Calculations on CrIr6W (P-6m2, no. 187) with r²SCAN yield a mean Bader basin volume (W) of 11.8 Å³, a mean Bader basin volume (Cr) of 8.9 Å³ and a mean Bader basin volume (Ir) of 15.4 Å³. With r2SCAN+rVV10, we obtain for BaCl8PbSr2 (Pmmm, no. 47) a nearest neighbours (Pb–Cl) of 3.00 Å, a nearest neighbours (Sr–Cl) of 3.01 Å and a nearest neighbours (Ba–Cl) of 3.10 Å. With r2SCAN+rVV10, we obtain for Br5Na2Tl (Cmcm, no. 63) a field gradient Vzz (Na) of 0.61 ×10²¹ V/m², a field gradient's asymmetry (Na) of 0.73, a quadrupole coupling size (Na) of 1.54 MHz, a highest NQR line (Na) of 0.832 MHz, a field gradient Vzz (Tl) of 27.2 ×10²¹ V/m² and a field gradient's asymmetry (Tl) of 0.10. Calculations on As2Fr3O8Y (P-3m1, no. 164) with HSE yield a calculated least direct gap of 5.70 eV, a calculated band gap with spin-orbit coupling of 5.53 eV and a calculated least direct gap with spin-orbit coupling of 5.67 eV. Calculations on O20Sn7Ti3 (Cmmm, no. 65) with r²SCAN yield a mean electron mass of 2.00 electron masses. With r2SCAN+rVV10, we obtain for Cs3PaPu3Se8 (R-3m, no. 166) a bulk modulus of 32 GPa. Calculations on La2Pt4GeSi3 (P-4m2) with r²SCAN yield an electrons per atom (filled shells, Ge 4s) of 1.4, a band centre from the Fermi level (filled shells, Ge 4s) of -9.34 eV, an electrons per atom (filled shells, Ge 4p) of 2.7, a band centre from the Fermi level (filled shells, Ge 4p) of -3.94 eV, an electrons per atom (filled shells, Si 3p) of 2.8 and a band centre from the Fermi level (filled shells, Si 3p) of -3.92 eV. With r2SCAN + SOC, we obtain for Ca3P4 (Fdd2) a valence spin splitting of 0.00 meV and a conduction spin splitting of 0.00 meV. Calculations on Hf2PdCu3Al2 (P3m1) with r²SCAN yield a unscreened plasma energy of free electrons of 3.39 eV, a least unscreened plasma energy over polarisations of 2.12 eV, a lowest plasmon of 14.54 eV, a sunlight absorbed by an opaque piece of 49 %, a daylight through a 10 nm film of 26 % and a width of hyperbolic range of 0.05 eV. Calculations on CsI2K5O2 (Cmmm, no. 65) with r2SCAN + SOC yield a r2SCAN gap with the coupling of 1.34 eV. Calculations on La2PtSr (R3m, no. 160) with r²SCAN yield a mean Bader charge (La) of 0.94 e and a mean Bader charge (Pt) of -2.14 e. With r2SCAN+rVV10, we obtain for Cs2Mo3As3 (P-6m2) a volume of 28 Å³ per atom. Calculations on C6H12MnN8O2 (C2/c, no. 15) with r2SCAN+rVV10 yield a bulk modulus of 20 GPa. Calculations on FeGaIrMn (F-43m, no. 216) with r²SCAN yield a unscreened plasma energy of free electrons of 3.61 eV, a lowest plasmon of 17.14 eV, a sunlight absorbed by an opaque piece of 44 %, a daylight through a 10 nm film of 22 % and a mean interband ε2 from 800 to 2500 nm of 34. Calculations on AsCl6Na2Tl (R3, no. 146) with r2SCAN + SOC yield a valence spin splitting of 0.00 meV, a valence spin splitting coefficient α of 0.06 eV Å, a conduction spin splitting of 110 meV and a conduction spin splitting coefficient α of 0.54 eV Å. With r2SCAN+rVV10 shifted to the HSE06 gap, we obtain for C14H10O5 (C2/c, no. 15) a refractive index at 589 nm (at 47° from a) of 1.63, a refractive index at 589 nm (along b) of 1.89 and a refractive index at 589 nm (at 33° from c) of 2.02. With r²SCAN, we obtain for CuMgO6Se2 (C2/m, no. 12) a nearest neighbours (Se–O) of 1.63 Å, a nearest neighbours (Cu–O) of 1.94 Å and a nearest neighbours (Mg–O) of 2.03 Å. Calculations on Na2CeYS4 (P2/m) with r2SCAN shifted to the HSE06 gap yield a refractive index at 589 nm (perpendicular to the ab plane) of 2.04, a refractive index at 589 nm (along a) of 2.16 and a refractive index at 589 nm (along b) of 2.16. With r2SCAN+U, we obtain for Fe3Li4O12Te (P2, no. 3) an energy of formation of -1.5 eV per atom. With r²SCAN, we obtain for HfMn3V2 (P4/mmm, no. 123) a calculated band gap of 0.0 eV. Calculations on Pd2PtZn8 (C2/m, no. 12) with r²SCAN yield a permittivity at 633 nm (ε1) of -9.5 and a permittivity at 633 nm (ε2) of 12. With r²SCAN, we obtain for Ca2ScMgO (P4/mmm) an interband ε2 (0.5 eV) of 26, an interband ε2 (0.75 eV) of 24, an interband ε2 (1 eV) of 25, an interband ε2 (1.25 eV) of 18, an interband ε2 (1.5 eV) of 13 and an interband ε2 (2 eV) of 9.1. With r²SCAN, we obtain for B4Co2Rh2Y (P4_2mc, no. 105) a mean Bader basin volume (Y) of 13.0 Å³, a mean Bader basin volume (Co) of 10.8 Å³, a mean Bader basin volume (Rh) of 14.6 Å³ and a mean Bader basin volume (B) of 8.3 Å³. Calculations on LaPtSb (P6_3/mmc, no. 194) with r2SCAN+rVV10 yield a unscreened plasma energy of free electrons of 1.86 eV, a least unscreened plasma energy over polarisations of 1.17 eV, a lowest plasmon of 12.65 eV, a sunlight absorbed by an opaque piece of 53 %, a daylight through a 10 nm film of 33 % and a width of hyperbolic range of 0.00 eV. With r2SCAN+rVV10 shifted to the HSE06 gap, we obtain for AgAs2CuRb4 (C2/m, no. 12) a refractive index at 589 nm (along b) of 2.59, a refractive index at 589 nm (at 12° from a) of 3.14 and a refractive index at 589 nm (at 11° from c) of 3.31. With r2SCAN+rVV10, we obtain for ZrSe2I2 (C2/m) an electron mass (along b) of 1.1 m_e, an electron mass (at 4° from [101]) of 1.6 m_e and an electron mass (at 6° from [10−1]) of 2.9 m_e. Calculations on AlCr4CuS8 (F-43m, no. 216) with r2SCAN + SOC yield a magnetic anisotropy constant of -0.050 MJ/m³ and a magnetic anisotropy energy of -0.019 meV per magnetic atom. Calculations on RuTi4 (R-3m, no. 166) with r²SCAN yield an interband ε2 (0.5 eV) of 49, an interband ε2 (0.75 eV) of 39, an interband ε2 (1 eV) of 28, an interband ε2 (1.25 eV) of 24, an interband ε2 (1.5 eV) of 27 and an interband ε2 (2 eV) of 29. With r²SCAN, we obtain for Al5Cu2La (Immm, no. 71) a shear modulus of 66.9 GPa, a Young's modulus of 163 GPa, a Poisson ratio of 0.22, a density of 4.75 g/cm³, a hydrostatic bulk modulus of 95.2 GPa and a universal anisotropy index of 0.07. With r²SCAN, we obtain for EuO4Re (Cmcm, no. 63) an electrons per atom (filled shells, Eu 5d) of 0.9, a band centre from the Fermi level (filled shells, Eu 5d) of -4.93 eV, an electrons per atom (filled shells, Eu 4f) of 6.6, a band centre from the Fermi level (filled shells, Eu 4f) of -0.82 eV, an electrons per atom (filled shells, Re 5d) of 4.3 and a band centre from the Fermi level (filled shells, Re 5d) of -5.63 eV. Calculations on Co6GeSi (P4/mmm) with r²SCAN yield a permittivity at 633 nm (ε1) of 4.7 and a permittivity at 633 nm (ε2) of 28. Calculations on As2H2KO8Sc (C2/c, no. 15) with r²SCAN yield a hole mass (at 5° from [101]) of 11 m_e, a hole mass (along b) of 19 m_e and a hole mass (along [10−1]) of 29 m_e.